Simulation summary

[DFT (PBEsol)] NaLiZnSe2 [P3m1]: electron effective mass m* = 0.13 m₀